First-principles data

optB88-vdW//rev-vdW-DF2 gives the reaction CoH(PF3)4(g) + 2 SiCl4(g) + 7/2 H2(g) → CoSi2(s) + 4 PF3(g) + 8 HCl(g) (remark: this method missed its lab check, putting depositions too far uphill) a ΔE_rxn (electronic) of 7.09 eV, a reaction Gibbs energy at 200 °C with all gaseous species at partial pressures of 1 bar of 2.60 eV, a reaction Gibbs energy at 300 °C with all gaseous species at partial pressures of 1 bar of 1.72 eV and a reaction Gibbs energy at 400 °C with all gaseous species at partial pressures of 1 bar of 0.86 eV.
HISS predicts that Rh(In) in c-diindium trioxide (In site, CN = 6 (O), d_avg = 2.18 Å, M = 1 μB (q = +1), 0 μB (q = 0)) (remark: the host also self-traps holes; such values missed their lab check) has a vertical emission energy for radiative hole capture at charge state 0 of 0.92 eV and a vertical absorption energy for exciting a valence band electron to the defect at charge +1 of 2.46 eV.
DFT-HSE06 gives Cr(B) in cubic boron nitride (charge 0, spin 3/2, about C2v symmetry, nucleus: B with 4 N at 1.53 to 1.59 Å, 2.55 Å from the atom with the most spin, mean of 4 alike) a nuclear quadrupole coupling constant of ¹¹B of 0.36 MHz, a quadrupolar asymmetry parameter ηQ of 0.57, a spin density integrated over the atom's Voronoi cell of 0.010 electrons, a l = 0 projected spin population in the atom's PAW sphere of 0.002 electrons and a l = 1 component of the spin population in the atom's PAW sphere of 0.005 electrons.
LAK with a full core hole on r2SCAN geometries gives the O atom (of those within 4 Å) whose 1s level changes most at an O vacancy (charge +2) in a-In-Ga-O (cation ratio In:Ga = 1:5) (remark: such values missed their lab check; a learned potential made the glass; some sites aren't minima in HSE06; most sites include a lasting rearrangement of the glass) a photon energy at which the O K-edge absorption cross-section rises to 0.25 Mb (mean of 38 sites, 1 eV broadening, calibrated on the experimental ZnO peak) of 532.34 eV, a lowest site-resolved O K-edge NEXAFS onset (38 sites, threshold of 0.25 Mb, spectra broadened by 1 eV and calibrated to the experimental peak of ZnO) of 529.85 eV, an onset energy E_onset of the O K absorption edge at 0.25 Mb (largest of 38 site values, 1 eV broadening, calibrated against the measured ZnO peak) of 533.38 eV, a 1σ spread in the O K-edge onset energy across 38 sites of 0.63 eV, a site-averaged O K-edge XANES onset energy (4 sites with 2 Ga nearest neighbors, 0.25 Mb cross-section criterion, 1 eV broadening, energy scale aligned with the measured ZnO peak) of 531.55 eV and a site-averaged O K-edge XANES onset energy (20 sites with 3 Ga nearest neighbors, 0.25 Mb cross-section criterion, 1 eV broadening, energy scale aligned with the measured ZnO peak) of 532.64 eV.
r2SCAN+rVV10 gives the reaction Si-CH3 + H2S → Si-SH + CH4 of one molecule with one Si-CH3 bond in organosilicate glass (SiCOH) with one methyl group to each Si (modelled as Si22C22O33H66) (at one 1.85 Å bond picked for a low transition state, with the attacked Si bonded to 2 O and 2 C, and the leaving C to 3 H and 1 Si at angles of 111°, 111° and 113° to the bond, at the transition state) (remark: the glass is a bond-switching model) an imaginary wavenumber ν̃‡ with the spectator glass atoms fixed of 450 cm^-1, a Si–C distance (attacked atom to leaving atom) of 2.18 angstrom, a Si(attacked)–S(molecule) distance of 2.64 angstrom, a distance between the S of the molecule and the transferred H of 1.88 angstrom and a C···H distance (leaving atom to transferred atom) of 1.24 angstrom.
HSE06 on r2SCAN geometries predicts that an O atom (bonded to 1 Ga and 3 Zn; 3.59 Å from the defect) at an O vacancy holding two H (charge +2; as one H on metal and a hydroxyl; the missing O was bonded to 3 In and 1 Zn; nearest metals In at 2.1 Å, In at 2.1 Å, Zn at 2.5 Å, In at 2.6 Å and Zn at 3.2 Å) in amorphous mixed oxide of indium, gallium and zinc in the atomic proportions 2:1:3 (remark: such values missed their lab check; a learned potential made the glass) has a ¹⁷O NMR quadrupolar coupling parameter C_Q of -3.21 MHz.
r2SCAN+rVV10 predicts that one Sc atom on free-standing monolayer 1T-HfS2 with one S vacancy in the upper face (where it lands from above) (remark: this method missed its lab check) has a z coordinate relative to the sheet's mid-plane of 2.37 angstrom.
binary-encounter-Bethe (BEB) theory on G0W0 levels//ωB97X-D3(BJ) gives gaseous SiCl(OH)3 (name: chlorotrihydroxysilane) (remark: not checked against measurements) an electron energy at which the ionization cross section peaks of 85 eV.
r2SCAN (VASP) predicts that As on C's site at the intrinsic stacking fault on (111) in carbon (Fd-3m) (q = 0, including its carrier, as in heavily doped material) has an arsenic Bader net charge at the nearest site to the fault plane of 1.6 e, a distance from As on the site closest to the fault plane to its nearest C neighbor of 1.776 angstrom, an As off-site displacement (site nearest the fault plane) of 0.01 angstrom, a Q_Bader(As), far from the fault of 1.6 e, a minimum As–C distance far from the fault plane of 1.769 angstrom and an off-center displacement of As far from the fault of 0.00 angstrom.
r2SCAN ΔSCF gives an N atom (bonded to 1 N at 1.34 Å and 3 Ti at 2.03 to 2.08 Å; 2.5 Å from the defect's centre; 0.4 Å into the electrode from the electrode's outer plane) at interstitial F (2.4 Å into the electrode from the electrode's outer plane) in a stack of MIM structure with a monoclinic ZrO2(010) dielectric, TiN(001) electrodes and 5.5 × 10¹⁴ cm⁻² of excess O (remark: atoms' shifts narrowly missed their lab check; one small model of the interface; includes a wider rearrangement of the stack; atoms move off their sites) a N 1s BE (vs. EF, calibrated to one measured line) of 397.68 eV and a N 1s binding energy shift with respect to the average peak position within the electrode without the defect of 0.51 eV.
DFT-r2SCAN gives Cl trapped at a vacancy of W in W2C (P-31m) (Cl next to 3 W and 5 C, host C displaced off the lattice sites) a Cl LVM energy (lowest of 3 modes, fixed host) of 41 meV, an intermediate ħω of the three localized Cl modes in a rigid host lattice of 42 meV and a highest Cl vibrational frequency ħω in the rigid-lattice approximation of 46 meV.
DFT-PBEsol gives an ordered alloy with S on 1 of 16 Ge sites in germanium (Fd-3m) (charge-neutral Ge15S cell with R3m symmetry, under [111] uniaxial tensile stress, remaining stresses zero) a true stress at 15% elongation of 9.61 GPa, a true stress at 17.5% elongation of 9.91 GPa, a true stress at 20% elongation of 10.0 GPa, a true stress at 20.7% elongation of 9.97 GPa, a true stress at 21.2% elongation of 9.93 GPa and a true stress at 22.5% elongation of 9.63 GPa.
r2SCAN+rVV10 on rev-vdW-DF2 geometries gives an ordered monolayer of the carboxylic acid C7H6O2 (R-COOH → RCOO* + ½ H2, R = phenyl) on bare WC(0001), ending in W (3.9 molecules per nm², 2 per cell) (remark: not checked against measurements) a work function of the bare surface of 5.15 eV.
r2SCAN ΔSCF on r2SCAN+rVV10 geometries gives an S atom (bonded to 2 H, and to Hf of the surface; donating 2 H bonds to O) of intact adsorbed H2S on hydroxylated monoclinic HfO2(001), with 7.6 bridging OH per nm² (coverage 0.95 per nm²) (remark: not checked against measurements) a S 2p3/2 CLS relative to S coordinated to 2 H in an isolated H2S molecule of -1.38 eV, an initial-state contribution to the sulfur 2p3/2 chemical shift from sulfur with 2 bonded hydrogen neighbours in H2S vapour of 0.53 eV and a core-hole screening part of the S 2p3/2 CLS relative to S coordinated to 2 H in an isolated H2S molecule of -1.91 eV.
r2SCAN+rVV10 predicts that the initially bare bixbyite Y2O3(111) surface at an adsorbed HBr coverage of 1.5 nm⁻² (surface unit cell of 1.94 nm²) has a ⟨q_Bader⟩, added H, CN_O = 1 of 0.57 e and a r(H-O), average bond length for added H atoms bonded to 1 O of 0.961 angstrom.
r2SCAN+rVV10 on rev-vdW-DF2 geometries gives an ordered monolayer of the carboxylic acid C12H24O3 (R-COOH → RCOO* + H*, R = 11-hydroxyundecyl, H* on a surface anion) on bare (10-10) surface of AlN (remark: this kind of calculation missed its lab check) a most favourable monolayer density in terms of energy per molecule (of 2.59, 3.24 and 4.32) of 3.24 molecules/nm².
r2SCAN+rVV10 gives antipolar orthorhombic Hf0.5Zr0.5O2 (Pbca) with 3.12% of the cations replaced by La and 1.56% of the anions by H (cell and ions relaxed to zero stress, single Zr16Hf15LaO63H SQS cell) an average effective coordination number of La of 7.0, a mean interatomic distance from La to its bonded neighbors of 2.360 angstrom, an average effective coordination number of Hf of 6.9, a mean interatomic distance from Hf to its bonded neighbors of 2.134 angstrom, an average effective coordination number of Zr of 6.8 and a mean interatomic distance from Zr to its bonded neighbors of 2.149 angstrom.
PBE0-D3(BJ) on r2SCAN+rVV10 geometries gives the reaction Si-O + CH3OH → Si-OCH3 + H-O of one molecule with one Si-O bond in silicon oxycarbide (amorphous, 9 at% C, 0 at% H, model formula Si42C10O64) (for one 1.67 Å Si–O bond chosen for its low-energy transition state, attacked Si coordinated by 4 O, leaving O by 2 Si, Si–O–Si angle 133°) (remark: the glass is a bond-switching model) a calculated supercell bandgap at the Γ point prior to insertion of the molecule of 6.71 eV, a calculated Eg(Γ) of the cell in the reactant complex of 6.72 eV, a calculated Eg (Γ point, TS) of 6.80 eV and a calculated supercell band gap at Γ in the product state of 6.87 eV.
ωB97M-V//r2SCAN+rVV10 gives the ligand transfer F* + SiH2Cl2 → Cl* + SiH2FCl, which hands Cl to a top Ga atom (originally bonded to 3 F and 2 O) on fluorinated β-Ga2O3(010) with 11.6 F/nm² (surface unit cell of 1.37 nm²) (remark: not checked against measurements; the surface is metastable, as it has a lower form) an energy of the deepest well located, relative to the separated reactants of -1.77 eV.
B3LYP-D4/C-PCM predicts that the first intermediate in the aqueous cleavage of the Si-O bond of SiF3-OSi(OH)3 (a cluster model of SiO2) by acetic acid (3 further explicit waters, etchant at 1 mol/L, associative path; at this point: adduct) has a Si-O bond distance (bond to the leaving group) of 1.621 angstrom.
RPBE ΔSCF on r2SCAN+rVV10 geometries gives an N atom (bonded to 2 C and Ta; N-C 1.45 to 1.46 Å, N-Ta 2.04 Å; one of 2 alike) of intact adsorbed Ta(NMe2)5 on Ir(111), with a quarter layer of O in fcc hollows (2×2) (coverage 0.98 per nm²) (remark: not checked against measurements; at best metastable, as a reacted form is lower; the hole is probably overscreened in this small cell) a core-level N 1s binding-energy shift (relative to N bonded to 2 C and Ta in gaseous Ta(NMe2)5, which has several such atoms, after adding the adsorbate-free surface's work function) of 0.46 eV.
HSE06 ΔSCF on r2SCAN+rVV10 geometries predicts that an N atom (bonded to 2 C and Al; accepting an H bond from O) of intact adsorbed Al(NMe2)3 on Si(100)-(2×1), with one OH and one H on each dimer, and every OH on the same side of the row (coverage 0.85 per nm²) (remark: not checked against measurements; the surface is metastable, as it has a lower form; at best metastable, as a reacted form is lower) has a N 1s XPS chemical shift from N bound to 2 C and one Al in gas-phase Al[N(CH3)2]3 of -1.06 eV.
r2SCAN+rVV10 gives RuCp2 adsorbed on α-quartz SiO2(10-10) with 7.6 vicinal silanols per nm² (coverage 0.76 per nm², intact) a Q_Bader(adsorbate), net of 0.07 e and an adsorption-induced change in vacuum level, ΔE_vac of -0.59 eV.
DFT-PBEsol gives a 2-atom antimony cluster on the bare (110) surface of rutile TiO2 (adsorption only, no surface reaction) (remark: the same calculation in r2SCAN+rVV10 missed its lab check; depends on the slab's thickness) an energy of the non-flat (heaped or upright) geometry referenced to the flat-lying geometry of 0.54 eV.
rev-vdW-DF2 gives CH3O adsorbed on Ru(0001) precovered with 1.9 (MeCp) per nm² (1.59 nm² cell) a shortest adsorbate-to-substrate O–Ru bond distance of 2.15 angstrom, an internal C-H bond length of the adsorbate of 1.10 angstrom and an internal C-O bond length of the adsorbate of 1.42 angstrom.
DD-RSH-CAM predicts that Li(i) in ordered In0.5Al0.5P (P-4m2) has a nearest-neighbor Li-P distance (charge state +1) of 2.40 angstrom.
DFT-r2SCAN gives diffusion of the pair of substitutional Nb and a vacancy on Al sites along the Σ5 (310)[001] symmetric tilt grain boundary in CsCl-type IrAl (remark: not checked against measurements) a barrier height for diffusive migration along [001] of 2.86 eV, a barrier height for diffusive migration along [1-30] of 5.31 eV, a lowest-direction migration energy relative to bulk of -1.03 eV and a migration barrier in the easiest direction minus the bulk's, plus the segregation energy of -2.54 eV.
PBEsol (partly with r2SCAN force constants) + T-matrix predicts that Bi(Si) in zinc-blende Ge0.5Si0.5 (ordered structure, +1 charge state) (remark: not checked against measurements; from a small supercell, whose images affect the defect strongly; the real, disordered material conducts heat much less well) has a lowest phonon scattering resonance frequency (sharp or broad) from phase-shift analysis of 1.6 THz.
rev-vdW-DF2 on r2SCAN+rVV10 geometries gives a single Ca adatom on free-standing monolayer h-BN with a six-atom ring vacancy (remark: the same calculation in r2SCAN+rVV10 missed its lab check) an E_ads at the most favorable site, referenced to the isolated atom, positive for binding of 5.69 eV and an energy at the most stable site relative to an adatom on the pristine sheet of -5.48 eV.
r2SCAN+rVV10 predicts that the band of the torsion of CH3 bonded to N (one mode per cell) at the reacting site after the step SiMe3(NMe2) → SiMe3* + NMe2* on clean Al(111) (1.1 nm² supercell) (remark: not checked against measurements; the product may have lower forms) has an IIR per cell (E ⊥ surface) of 0.4 km/mol.
PBEsol on HSE06 geometries predicts that the F(O)-P(Si) complex in zirconium(IV) silicate (I41/amd) (charge -1, spin 1/2, about C1 symmetry, nucleus: Si with 4 O at 1.60 to 1.63 Å, 3.65 Å from the atom with the most spin) (remark: this charge is never the stable one; the isotropic part lacks core polarization) has an isotropic part of the ²⁹Si hyperfine tensor of -9.96 MHz and a ²⁹Si dipolar hyperfine coupling T (A∥ = a_iso + 2T) of -0.48 MHz.
DFT-HSE06 predicts that the Be(Si)-P(C) complex in 4H-carborundum (lowest-energy configuration for each charge state) (remark: the spin is unsure; not checked against measurements) has a P_min (q = +1, EF at VBM), lowest principal value of the elastic dipole tensor Pij (P > 0 for expansion) of -1.2 eV, a median eigenvalue of Pij for q = +1 and EF = Ev (positive = lattice expansion) of 13.2 eV and an elastic dipole tensor, max. principal value (q = +1, EF at VBM, > 0 for expansion) of 16.0 eV.